DFT-HSE06 gives an O vacancy holding one H (charge 0; as H on metal; the missing O was bonded to 3 Ga; nearest metals Ga at 1.7 Å, Ga at 1.9 Å, Ga at 2.1 Å, Zn at 2.6 Å and Zn at 3.4 Å) in amorphous GaZnO_x (Ga/Zn = 1/2) (remark: not checked against measurements; a learned potential made the glass; it may ionize in a larger cell) an energy of charge state q minus the mean energy of states q−1 and q+1 (q is never stable when positive) of 0.52 eV.

PBEsol ΔSCF on r2SCAN+rVV10 geometries predicts that a surface Si atom (bonded to 3 O, and to C of the adsorbate; 1.3 Å below the adsorbate-free surface's top heavy atom) beside reacted hexafluorobutadiene (inserted into a surface Si-O bond) on dehydrated amorphous SiO₂ with strained, exposed Si sites and 1.4 free OH/nm² (coverage 0.69 × 10¹⁴ cm⁻²) (remark: its lab check passed, but had no case like this; one small patch, and a learned potential made the glass; the surface is metastable, as it has a lower form; other products may be lower) has a Si 2p3/2 core ionization energy (relative to the vacuum level of the surface with no adsorbate, calibrated using one experimental peak) of 108.43 eV and a Si 2p3/2 CLS relative to the substrate component of -0.14 eV.

HSE06 on r2SCAN geometries predicts that an O atom (of a hydroxyl; neighbours In at 2.12 Å (which has 6 O), Zn at 2.13 Å (5 O), In at 2.31 Å (6 O); H at 0.973 Å; 0.97 Å from the defect) at interstitial H (charge -1; as a hydroxyl; nearest metals In at 2.5 Å, Zn at 2.6 Å, In at 2.7 Å, In at 2.7 Å and In at 3.0 Å) in amorphous multicomponent oxide with In, Ga and Zn cations in a mole ratio of 4:1:1 (remark: such values missed their lab check; a learned potential made the glass; it may ionize in a larger cell; metals trap two of the electrons, and in HSE06 such forms are almost never as stable as charge +1) has a ¹⁷O quadrupole coupling constant (C_Q) of -5.79 MHz and an electric field gradient asymmetry parameter of 0.34.

ωB97M-V//ωB97X-D3(BJ) predicts that the reaction PCl₂⁺(g) → PCl(g) + Cl⁺(g) (remark: not checked against measurements) has a ΔE of dissociation at 0 K of 7.89 eV.

ωB97X-D3(BJ) gives the gas-phase silylation SiH3N(CH3)2 + SiH4 → CH3N(CH3)SiH2SiH3 + H2 a Si-Si distance (new bond in the first product) of 2.33 Å, a Si-Si Mayer bond order (new bond in the first product) of 0.94, a q_Hirshfeld(Si) at the reaction site in the first product of 0.26 e, a H–H bond distance (new bond, second product) of 0.76 Å and a H–H Mayer bond order (newly formed bond, second product) of 1.00.

ωB97M-V//ωB97X-D3(BJ) predicts that the gas-phase dissociation MnH(CO)5⁻ → Mn(CO)5⁻ + H (remark: not checked against measurements; far from the other functionals; the double hybrid and the other functionals disagree) has a ΔE of dissociation at 0 K of 0.89 eV.

PBEsol at r2SCAN's lattice gives interstitial H next to interstitial O in HfO2 [Pca21] (charge +1, at a 3-fold site of O, C1 symmetry, local vibrational mode: the 2nd highest of 4, mainly a stretch of O-O) (remark: its lab check passed, but had no case like this; the structure may be metastable in r2SCAN) a harmonic wavenumber ν̃ of 955 cm⁻¹.

DFT-PBEsol gives wurtzite GaN with Gd on 16.7% of the cation sites ((0001) film at +2% biaxial strain, one quasi-random Ga40Gd8N48 cell) (remark: not checked against measurements) a vL along c at constant D of 6.43 km s⁻¹.

DFT-r2SCAN predicts that an O atom (bonded to 1 Ga and 3 Zn; to 1 In, 1 Ga and 2 Zn without the defect; 3.07 Å from the defect) at interstitial H (charge -1; as a hydroxyl; nearest metals Zn at 2.2 Å, Zn at 2.3 Å, In at 2.5 Å, Zn at 2.7 Å and Zn at 2.9 Å) in amorphous multicomponent oxide with In, Ga and Zn cations in a mole ratio of 1:1:4 (remark: such values missed their lab check; a learned potential made the glass; metals trap two of the electrons, and in HSE06 such forms are almost never as stable as charge +1; includes a lasting rearrangement of the glass; the sign means little, as η is near 1) has a ¹⁷O quadrupole coupling constant (C_Q) of -2.80 MHz and an electric field gradient asymmetry parameter of 0.91.

LAK on r2SCAN geometries predicts that an O atom (bonded to 3 In at 2.08 to 2.15 Å) in amorphous multicomponent oxide with In, Ga and Zn cations in a mole ratio of 4:2:3 (no defects, quench #2) (remark: such values missed their lab check; a learned potential made the glass) has a ¹⁷O quadrupole coupling constant (C_Q) of 4.89 MHz.

r2SCAN-D4/SMD//B3LYP-D4 predicts that the aqueous cleavage of the Si-O bond of SiF2-O in the ring SiF2O(SiH2O)4 (a cluster model of SiO2) by water (helped by H3PO4) (associative pathway, 3 additional explicit waters, etchant concentration 1 mol/L) (remark: this method missed its lab check; the change with temperature is unreliable) has a log10 of the Eyring rate constant per bond (s⁻¹) at 80 °C and 1 M etchant of 3.3 and a log10 of the Eyring rate constant per bond (s⁻¹) at 160 °C and 1 M etchant of 2.9.

DLPNO-CCSD(T)/CBS//B3LYP-D4 plus ωB97M-V/SMD solvation gives Si–Ge bond cleavage in SiF₃-GeH₃ (a cluster model of SiGe) by HF in aqueous solution (associative pathway, 3 additional explicit waters, etchant concentration 1 mol/L) (remark: this method missed its lab check) a relative Gibbs energy of the post-reaction complex (25 °C, separated reactants as zero) of -77.3 kJ mol⁻¹.

scalar-relativistic r2SCAN gives a two-atom system of uncharged Ga and Br in free space (Ga → Br (at rest), vs. E_lab, classical scattering on the repulsive part of V(r), lowest state found) (remark: not checked against measurements) a nuclear stopping cross section per target atom at a projectile energy of 187 eV of 365 eV Å², a nuclear stopping cross section per target atom at a projectile energy of 562 eV of 680 eV Å², a nuclear stopping cross section per target atom at a projectile energy of 1873 eV of 1280 eV Å² and a nuclear stopping cross section per target atom at a projectile energy of 5618 eV of 1980 eV Å².

r2SCAN+rVV10 predicts that iron-doped tetragonal HfO₂ (space group P42/nmc) with Fe on 6.25% of its cation sites and compensating vacancies on 1.56% of its O sites (stress-free, Hf₃₀Fe₂O₆₃ SQS supercell, one configuration) (remark: not checked against measurements; the tetragonal cell is distorted, and is tetragonal only on average) has a shortest pseudocubic lattice parameter of 5.055 Å, an intermediate edge length of the pseudocubic cell of 5.070 Å and a max(apc, bpc, cpc) of 5.164 Å.

r2SCAN + Boltzmann transport with a constant relaxation time gives CaRh2B2 [Fddd] (r2SCAN structure, axes a < b < c) (remark: this method missed its lab check on Hall coefficients for a constant mean free path) a low-field Hall coefficient R0 for H ∥ a at T = 295 K of 16.5 ×10⁻¹⁰ m³/C, an ordinary RH (B ∥ b, B → 0, 295 K) of 3.17 ×10⁻¹⁰ m³/C, a low-field ordinary Hall coefficient RH at 295 K for B ∥ c of -7.17 ×10⁻¹⁰ m³/C and an ordinary Hall effect (OHE) coefficient averaged over orientations at 295 K (weak field, negative for electrons) of 4.17 ×10⁻¹⁰ m³/C.

r2SCAN+rVV10//rev-vdW-DF2 predicts that the splitting of an adsorbed CCCC molecule into 2 C2 adspecies on Rh(211) (remark: the same calculation in rev-vdW-DF2 missed its lab check; the slab's lower magnetic state isn't used) has an Ea from the adsorbed reactant of 0.70 eV.

DFT-r2SCAN gives a Ga atom (bonded to 4 O; 3.43 Å from the defect) at an O vacancy holding one H (charge +1; as H on metal; the missing O was bonded to 3 In and 1 Ga; nearest metals In at 2.1 Å, In at 2.4 Å, In at 2.5 Å, Ga at 3.2 Å and Ga at 3.4 Å) in amorphous InGaO_x (In/Ga = 3/1) (remark: not checked against measurements; a learned potential made the glass; includes a lasting rearrangement of the glass; without the cell's charged background, about 0.2 eV higher per unit of positive charge; with the core hole its sign may differ) a ΔEB(Ga 1s, initial state) with respect to the pristine-film Ga average of -0.26 eV and a defect-induced initial-state shift in the Ga 1s binding energy of the same atom of 0.00 eV.

r2SCAN+rVV10 predicts that rutile TiO₂ with 2 Ti replaced by Y and 1 oxygen vacancy in a supercell of 8 formula units (coherent epitaxial (101) film on IrO₂, most stable of the arrangements tested, P1 structure, in the ideal rutile frame) (remark: this method missed its lab check; the rutile cell is partly reconstructed; the cell is polar, so this may be a frozen ferroelectric's response; r2SCAN+rVV10 missed a lab check of how strain shifts anatase's soft mode; undoped rutile TiO2 comes out much too soft) has a soft TO mode frequency for E ∥ a of 88 cm⁻¹, a frequency of the soft mode polarized along b of 88 cm⁻¹, a soft TO mode frequency for E ∥ c of 88 cm⁻¹, an a-axis soft-mode contribution normalized to the a-axis ionic dielectric constant of 0.14, a proportion of the ionic dielectric response along b arising from the soft phonon of 0.18 and a fractional soft-mode contribution to ε_ion along c of 0.42.

DD-RSH-CAM predicts that an iron-on-aluminum substitution (FeAl) in cubic ordered In₀.₇₅Al₀.₂₅As [P-43m] (ordered alloy) (remark: this method missed its lab check) has a highest thermodynamically stable charge state of 0.00 e and a lowest value of q among the stable charge states of -1 e.

r2SCAN+rVV10 predicts that CoCp2 adsorbed on amorphous Al2O3 with 7.2 OH per nm² (non-dissociative adsorption, θ = 0.90 nm⁻²) (remark: one small patch, and a learned potential made the glass; the surface is metastable, as it has a lower form) has a shortest non-bonded adsorbate Co to surface H distance of 3.00 Å, a largest change in Co-C bond length on adsorption of 0.076 Å and a largest change in d(C–C) from the free to the adsorbed molecule of -0.036 Å.

r2SCAN with HSE06 band edges predicts that a manganese interstitial (Mnᵢ) in zincite (ZnO) (remark: a lower state may be missing; a charge may not be stable; a further charge may be stable) has a highest thermodynamically stable charge state of 4 e.

r2SCAN+rVV10 gives C₂H₂ adsorbed on silicon (100)-(2×1) terminated with one Cl per dimer atom (coverage 0.85 per nm², reacted: C2H2Cl (with Cl from the surface, on Si)) (remark: not checked against measurements; other products may be lower) a reactive adsorption energy from the gas (negative if exothermic) of -0.92 eV.

DD-PBE0 predicts that an O vacancy holding one H in amorphous In-Ga-Zn oxide (In:Ga:Zn = 3:2:1) (remark: a learned potential made the glass; not checked against measurements; in r2SCAN it would probably ionise first at some sites) has a σ of the lowest single-hop energy barrier over sites, metal-bound H → hydroxyl, charge +1 of 0.49 eV and a site-to-site standard deviation of the lowest H hopping barrier, metal-to-metal hops, q = +1 of 0.71 eV.

LC-ωPBE-D3(BJ)/SMD//B3LYP-D4 gives the oxidation of the Ge–Ge bond in the Ge model cluster GeH(GeH₃)₂-GeH₃ by aqueous H₂O₂ (one-step oxidation pathway at c_etchant = 1 M, model with 3 additional explicit H₂O) (remark: this method missed its lab check) a relative Gibbs energy of the pre-reactive complex (25 °C, separated reactants as zero) of 24.8 kJ mol⁻¹, a Gibbs energy of the transition state relative to the separated reactants (2 Ge-O bonds form, Ge-Ge breaks, O-O breaks and 4 H transfers, 25 °C) of 208.7 kJ/mol and a relative Gibbs energy of the post-reaction complex (25 °C, separated reactants as zero) of -321.9 kJ mol⁻¹.

r2SCAN with HSE06 band edges predicts that Nb on Ga's site in zinc-blende GaAs [F-43m] has a zero-phonon line energy E_ZPL for capture of an electron by the defect with charge +1 of 1.06 eV, a Franck-Condon shift dFC for capture of an electron by a center of charge +1 of 0.13 eV, an average vibrational quantum for electron capture by a centre of charge +1 of 25 meV, a lower bound on the HR factor for electron capture at charge +1 of 5.2, a classical barrier for nonradiative electron capture in the +1 charge state of 1.66 eV and a PL band width W(300 K) for electron capture by the +1 state of 0.20 eV.

ωB97M-V/SMD//B3LYP-D4 gives the second transition state in the aqueous cleavage of the Si-O bond of Si(OSiH3)(OH)2-OSiH3 (a cluster model of SiO2) by HF (1 further explicit water, etchant at 1 mol/L, associative path; at this point: 2 H transfers) a Wiberg bond order between the central Si and the leaving O of 0.54, a charge of the central Si in Knizia's intrinsic atomic orbital scheme of 1.91 e and an IAO charge on the leaving O of -1.02 e.

optB88-vdW//r2SCAN+rVV10 gives MoCl5 adsorbed on a full inhibitor layer of butylphosphonic acid (bound by BuPO3H2 → PC4H10O3* + ½ H2; 5.6 per nm²) on clean (100) surface of TiN (1.78 nm² of surface per supercell) (remark: not checked against measurements; the adsorbed precursor is ionized, so this holds only at about one per cell) a non-dissociative adsorption energy (negative if bound) of -1.21 eV.

DFT-r2SCAN gives Li migration by the interstitial mechanism in BN [F-43m] (path: the lowest for long-range travel, charge +1) (remark: not checked against measurements) a lowest principal value of the elastic dipole difference, saddle point minus orientation-averaged ground state (positive = expansive) of -8.6 eV, an intermediate principal value of the saddle-point elastic dipole tensor relative to the orientation-averaged ground state (positive = expansive) of 8.2 eV and a maximum eigenvalue of the elastic dipole difference P_saddle − ⟨Pgs⟩, with ⟨ ⟩ the average over orientations (positive = expansive) of 8.2 eV.

RPBE//rev-vdW-DF2 predicts that the reaction Al(acac)(CH3)* → Al(acac)* + CH3* on Al-terminated θ-CuAl2(001) precovered with 10.9 O per nm² (1.46 nm² cell, acac: acetylacetonate) (remark: the surface itself rearranges; the layer rearranges into a lower form than its reference; an adsorbed state may be short-lived; the layer has a lower arrangement that the search missed; the barrier may be too high, as the path starts above the reactants' lowest state; counts from the reactant's rearranged layer; the top may be too high, as its layer is in a higher form than the reactant's; may include a further rebuilding of the surface; the path may rise further; only an estimate, as no saddle converged) has a reverse activation barrier from the separately adsorbed products of 3.52 eV.

HSE06-D3//r2SCAN+rVV10 gives TiCl₄ adsorbed on AlN(10-10) with one NH₂ on each top Al and one H on each top N (non-dissociative adsorption, θ = 1.08 nm⁻²) (remark: not checked against measurements) an adsorption energy (negative if bound) of -1.95 eV.

DFT (LDA) predicts that rutile TiO2 with 2 Al for Ti and 1 O vacancy in 8 formula units (lowest arrangement found, (110) film strained 50% of the way to the lattice of SnO2, space group Cm, the ideal rutile cell's axes a ≤ b) (remark: not checked against measurements; functionals disagree on whether it's polar; the cell is polar, so this may be a frozen ferroelectric's response; undoped rutile TiO2 comes out much too soft; includes local shifts around the defects) has a point-charge polarization with formal ionic charges of 22.2 μC cm⁻².

rev-vdW-DF2 predicts that an adlayer of Cp on Ru(10-11) (slab area 1.59 × 10⁻¹⁴ cm² per cell) has a work function at an adsorbate density of 2.5 nm⁻² of 3.69 eV, a mean net charge per adsorbate from Bader analysis, coverage 2.5 per nm² of -0.62 e, a work function at an adsorbate density of 3.2 nm⁻² of 3.67 eV, a mean net charge per adsorbate from Bader analysis, coverage 3.2 per nm² of -0.58 e, a work function at an adsorbate density of 3.8 nm⁻² of 3.57 eV and a mean net charge per adsorbate from Bader analysis, coverage 3.8 per nm² of -0.62 e.